Simulation summary

At the RPBE//rev-vdW-DF2 level, the reaction Ir(hfac)(CO)2* → Ir(CF3C(O)CC(CF3)O)(CO)2* + H* on Ir(211) (hfac: hexafluoroacetylacetonate) shows an energy barrier for the surface reaction from the adsorbed initial state of 1.69 eV and a transition-state energy relative to the gas-phase reactant of 0.05 eV.

At the DFT (r2SCAN) level, an In atom (bonded to 5 O at 2.10 to 2.20 Å) in a-InGaZnO (In:Ga:Zn = 1:2:1) (defect-free, melt-quenched sample 1) (remark: such values missed their lab check, which had only other elements; a learned potential made the glass) shows a C_Q (e²qQ/h) of ¹¹⁵In of 234 MHz and a quadrupolar asymmetry of 0.67.

According to rev-vdW-DF2//r2SCAN+rVV10, the reaction RuO4 → RuO3* + O* at a full inhibitor layer of isopropanol (bound by iPrOH → C3H7O* + ½ H2; 3.8 per nm²) on clean Ru(0001) (1.57 nm² of surface per supercell) (remark: not checked against measurements; the inhibitors move aside, over an unknown barrier) has a final-state energy with products adsorbed, relative to reactants at infinite separation of -4.89 eV.

At the transition-state theory on r2SCAN+rVV10 level, the reaction O-[C3H9Si]* + MoO2Br2 → O-MoO2Br* + [C3H9Si]Br at a full inhibitor layer of (dimethylamino)trimethylsilane (bound by SiMe3(NMe2) + H* → SiC3H9* + C2H7N; 2.7 per nm²), less one molecule per cell, on amorphous Al2O3 with 7.2 OH per nm² (1.11 nm² cell, gas at 10 Pa) (remark: not checked against measurements; one patch of a glass that a learned potential made; the slab has a lower form; with estimated vibrations) shows a lg(r_net / s⁻¹) per site, competing pathways excluded, T = 250 °C of -2.7, a lg(r_net / s⁻¹) per site, competing pathways excluded, T = 400 °C of -1.8 and a lg(r_net / s⁻¹) per site, competing pathways excluded, T = 550 °C of -1.5.